TiVAl2 in I4/mmm / r2SCAN+D3(BJ)-ATM / DOS within ~0.2 eV of EF: 0.605 states/eV per atom / mean Fermi velocity ⟨vF⟩: 3.779 10⁵ m/s
TaPd in P4/mmm / MACE-MPA-0 (machine-learned potential) / volume per atom: 16.3 Å^3/atom
wurtzite-stannite Cu2CdSiS4, substitutional arsenic impurity at the sulfur site (site 1 of 3), 1 out of 16 / PBEsol / energy of substitution: 1.75 eV
Sc2AuAg3 in P4mm, In substituting for Ag (next to 5 Ag and 5 Sc), 1 in 12 / r2SCAN-L / DOS within ~0.4 eV of EF: 0.355 states/eV per atom
Ta5Ge in Cmmm / LDA (remark: doubtful: it includes the strain energy of another functional's geometry) / formation energy: -0.08 eV per atom
Ag3Cu7 in P4/mmm / PBEsol / volume per atom: 12.9 Å^3/atom
ordered W0.4Mo0.6Se2, ultrathin sheet / PBEsol / E_vac − E_CBM: 3.68 eV
LaCu2InO4 (11-20) surface in P-3m1, 5.4 Å thick film / r2SCAN / ionization potential (IP): 4.07 eV
Cu2GeSeTe2 in Imm2 / r2SCAN / formation energy: -0.17 eV per atom
VRu2Zn in Fm-3m, neutral Zn vacancy, 32-atom cell, from the pure elements / N12 (remark: doubtful: it includes the strain energy of another functional's geometry) / energy of formation: 2.74 eV
Ba4SnTe3S12 in Pm / PBEsol / mass per unit volume: 4.585 g/cm3 / mean nearest-neighbour (NN) spacing: 2.609 Å / lattice constant a: 6.767 Å / unit cell dimension b: 6.877 Å / lattice parameter c: 11.17 Å / interaxial angle β in the conventional cell: 90.02 °
NbMo3S2Se6 in Cm / rev-vdW-DF2 / DOS within ~0.4 eV of EF: 0.325 states/eV per atom
TiAl2 (0 1 0) surface in Pmmn, 5.6 Å thick film / r2SCAN / WF: 3.99 eV
V3AsN in Cmcm / mBEEF / DOS within ~0.4 eV of EF: 0.810 states/eV per atom
CaPtP in Pmc2_1, neutral vacant phosphorus site (site 2 of 2), 24-atom host supercell, chemical potentials taken from the elemental phases / r2SCAN (remark: doubtful) / energy of formation: 3.21 eV
Ba4Ga2O in P2_1/m / HSE06 / DOS within ~0.4 eV of EF: 0.616 states/eV per atom
MnPdCo3Ni3 in Pm / r2SCAN / mass per unit volume: 9.093 g/cm3 / mean nearest-neighbour (NN) spacing: 2.457 Å / lattice constant a: 4.970 Å / unit cell dimension b: 4.136 Å / lattice parameter c: 5.044 Å / interaxial angle β in the conventional cell: 115.1 °
Ca3Ag2F8 in P2/m / vdW-DF3-opt1 / effective mass of electrons: 0.89 m0
TaMoSi (0 1 0) surface in Ima2, 12.0 Å thick film / vdW-DF-cx / WF: 3.68 eV
Sr2MgS3 in P-3m1, (10-10) surface, 14.0 Å film / PBEsol / E_vac − E_CBM: 2.79 eV
ordered Hg0.75Zn0.25Te in R3m / PBEsol+D3 (remark: doubtful: it includes the strain energy of another functional's geometry) / formation energy: -0.08 eV per atom
Cs2AgCl in Cmcm, neutral Cl vacancy, 40-atom cell, from the pure elements / r2SCAN / energy of formation: 4.63 eV
Ta4CoSi in I422 / r2SCAN / computed band gap: 0.00 eV
B1 magnesium selenide, substitutional iridium impurity at the magnesium site, 1 out of 16 / SCAN+rVV10 / total spin magnetic moment of the cell: 1 μB / maximum site-projected spin moment: 0.534 μB
Pd2Au in I4/mmm / r2SCAN / lattice constant a: 2.802 Å / lattice parameter c: 12.04 Å
Ag6Mo2O7F3Cl in P3m1, neutral O vacancy (site 1 of 3), 38-atom cell, from the pure elements / r2SCAN (remark: doubtful: it includes the strain energy of another functional's geometry) / energy of formation: 3.07 eV
ordered Sc0.125Ga0.5Al0.375N in Cm, neutral vacant gallium site (site 4 of 4), 32-atom host supercell, chemical potentials taken from the elemental phases / PET-OMat-S (machine-learned potential) / energy of formation: 7.14 eV
NaBa3RuO6 in R-3c / LDA (remark: not the ground state) / maximum site-projected spin moment: 1.822 μB
VRu2Ga in Fm-3m, (110) surface, 4.2 Å film / PBEsol / surface formation energy: 2.49 J/m²
Ta4NbMo5 in P4/mmm / TASK / computed band gap: 0.00 eV
Rb2NaMnH6 (11-20) surface in P-3m1, 8.9 Å thick film / rev-vdW-DF2 / net magnetic moment μ: 0.20 μB per atom
AuCuIn (1 1 0) surface in I4mm, 9.6 Å thick film / PBEsol / surface formation energy: 0.64 J/m²